{"formula": "Co2AgAl4", "sg": "R-3m", "case": "neutral Ag vacancy, supercell size: 28 atoms", "xc": "MS0", "density of states within about 0.4 eV of the Fermi energy [states/eV per atom]": 0.445, "spin polarization near the Fermi level [%]": -23.74, "total spin moment m_s of the cell [μB]": 7.301, "maximum local spin moment [μB]": 1.090}
{"formula": "Pd5In", "sg": "R32", "case": "neutral B interstitial, supercell size: 24 atoms", "xc": "HSE06", "density of states within about 0.4 eV of the Fermi energy [states/eV per atom]": 0.364}
{"formula": "Sr2Ni4Ga3Sn", "sg": "C222", "case": "Ga-site Hg (4-fold site), 1 out of 9", "xc": "r2SCAN", "density of states within about 0.4 eV of the Fermi energy [states/eV per atom]": 0.569}
{"formula": "Nb2FeB2", "sg": "P4/mbm", "case": "neutral Nb vacancy, supercell size: 30 atoms", "xc": "r2SCAN", "density of states within about 0.4 eV of the Fermi energy [states/eV per atom]": 0.447, "spin polarization near the Fermi level [%]": 9.94, "total spin moment m_s of the cell [μB]": 11.73, "maximum local spin moment [μB]": 2.288}
{"formula": "Hf5Ti2C7", "sg": "P-1", "case": "neutral Hf vacancy (site 3 of 3), supercell size: 42 atoms", "xc": "LDA", "density of states within about 0.4 eV of the Fermi energy [states/eV per atom]": 0.256}
{"formula": "AuBi2As", "sg": "R3m", "case": "Bi-site Sn (site 1 of 2), with 12.5% tin", "xc": "OFR2", "density of states within about 0.4 eV of the Fermi energy [states/eV per atom]": 0.463}
{"formula": "Y2PtSi3", "sg": "Fmmm", "xc": "PBEsol", "density of states within about 0.4 eV of the Fermi energy [states/eV per atom]": 0.356}
{"formula": "Fe5Pt3", "sg": "Cmmm", "case": "Pt-site Pd (next to 8 Fe and 4 Pt), 1 out of 12", "xc": "PBEsol", "density of states within about 0.4 eV of the Fermi energy [states/eV per atom]": 1.011, "spin polarization near the Fermi level [%]": -31.92, "total spin moment m_s of the cell [μB]": 58.33, "maximum local spin moment [μB]": 2.786}
{"formula": "AgGa6Sn", "sg": "P4/mmm", "case": "neutral Ga-on-Ag antisite, 32-atom cell", "xc": "vdW-DF2", "remark": "doubtful", "density of states within about 0.4 eV of the Fermi energy [states/eV per atom]": 0.374}
{"formula": "Rh3Sn4", "sg": "R-3m", "case": "Ag substituting for Rh (next to 2 Rh and 6 Sn), 1 in 12", "xc": "PBEsol", "density of states within about 0.4 eV of the Fermi energy [states/eV per atom]": 0.415}
{"formula": "ordered Hf2.5Zr0.5Cu5", "sg": "I4mm", "xc": "SOGGA", "density of states within about 0.4 eV of the Fermi energy [states/eV per atom]": 0.577}
{"formula": "WTiMo2Se8", "sg": "Pmm2", "case": "neutral Se vacancy (next to 2 Mo and 1 Ti), supercell size: 24 atoms", "xc": "optB88-vdW", "density of states within about 0.4 eV of the Fermi energy [states/eV per atom]": 0.258}
{"formula": "ScGeO", "sg": "P4/nmm", "xc": "PBEsol", "density of states within about 0.4 eV of the Fermi energy [states/eV per atom]": 0.194}
{"formula": "Mn15VB16", "sg": "P1", "xc": "r2SCAN", "density of states within about 0.4 eV of the Fermi energy [states/eV per atom]": 0.379, "spin polarization near the Fermi level [%]": 10.42, "maximum local spin moment [μB]": 2.373}
{"formula": "HfZr3TiN5", "sg": "I4mm", "case": "O substituting for N (next to 4 Hf and 2 Zr), 1 in 25", "xc": "HSE06", "density of states within about 0.4 eV of the Fermi energy [states/eV per atom]": 0.303}
{"formula": "Mg2CdAg3Cu2", "sg": "C222", "xc": "HSE06", "density of states within about 0.4 eV of the Fermi energy [states/eV per atom]": 0.250, "energy relative to the composition-weighted average of MgAg2Cu and MgCd2Cu in their I4/mmm forms [meV/atom]": -17.16}
{"formula": "NbRh5Si", "sg": "P4/mmm", "case": "Ir substituting for Rh (11-fold site), 1 in 20", "xc": "PBEsol", "density of states within about 0.4 eV of the Fermi energy [states/eV per atom]": 0.721}
{"formula": "La3Se4", "sg": "I-43d", "case": "Se-site P, with 6.25% phosphorus", "xc": "r2SCAN-L", "density of states within about 0.4 eV of the Fermi energy [states/eV per atom]": 0.717}
{"formula": "NbTi5Si6", "sg": "Immm", "case": "neutral N interstitial, supercell size: 24 atoms", "xc": "GAM", "density of states within about 0.4 eV of the Fermi energy [states/eV per atom]": 0.583}
{"formula": "Ir7In", "sg": "Fm-3m", "case": "neutral Ir on the In site, supercell size: 32 atoms", "xc": "LAK", "density of states within about 0.4 eV of the Fermi energy [states/eV per atom]": 0.765}
{"formula": "2H Cu3Al martensite", "case": "Al-site Na, with 12.5% sodium", "xc": "r2SCAN", "density of states within about 0.4 eV of the Fermi energy [states/eV per atom]": 0.291}
{"formula": "Fe2Co4InGa", "sg": "P4/mmm", "xc": "OFR2", "density of states within about 0.4 eV of the Fermi energy [states/eV per atom]": 0.477, "spin polarization near the Fermi level [%]": -5.25, "maximum local spin moment [μB]": 2.872}
{"formula": "ScHf3Al8", "sg": "Cm", "xc": "r2SCAN", "density of states within about 0.4 eV of the Fermi energy [states/eV per atom]": 0.332}
{"formula": "NbWAlC", "sg": "P-3m1", "case": "neutral Al on the C site (next to 6 W), supercell size: 32 atoms", "xc": "optB88-vdW", "density of states within about 0.4 eV of the Fermi energy [states/eV per atom]": 0.397}